Computed values

| crystal | symmetry | system | theory | remark | result |
|---|---|---|---|---|---|
| CuSn2Sb3 | Cc | - | optB88-vdW | - | density of states within about 0.4 eV of the Fermi level 0.194 states/eV per atom |
| Hf2IrSi2 | Immm | - | HSE12+SOC | - | density of states within about 0.2 eV of the Fermi level 0.337 states/eV per atom |
| MgLaY | I4mm | (100) face, film 5.6 angstroms in thickness | PET-MAD-S 1.6 (machine-learned potential) | - | surface energy 0.93 J/m2 |
| Fe4CoPt3 | C2/m | copper-on-platinum substitution (CuPt) (next to 4 Co and 8 Fe), on 1 of 12 sublattice sites | DFT-r2SCAN | doubtful: the cells may differ in a second way, such as a distortion that only some of them made, so their differences needn't come from the stated change | substitution energy 0.75 eV |